Computed values

r2SCAN with spin–orbit coupling run on Cu6SnWS8 [F-43m], holes (remark: The undoped crystal's own electrons and holes change the coefficient by 10 μV/K or more up to 10¹⁸ per cm³ at 600 K and up to 10¹⁹ at 900 K, and the second set's often at heavier doping and lower temperature too. Those values hang on the gap, and on giving electrons and holes the same relaxation time. r2SCAN usually makes a gap too narrow. HSE06 gives these bands a gap of 1.60 eV) finished: thermopower S with 1e+18 carriers/cm³ at 900 K = 66 uV/K, thermopower S with 1e+19 carriers/cm³ at 900 K = 535 uV/K, thermopower S with 1e+20 carriers/cm³ at 900 K = 376 uV/K, thermopower S with 1e+21 carriers/cm³ at 900 K = 186 uV/K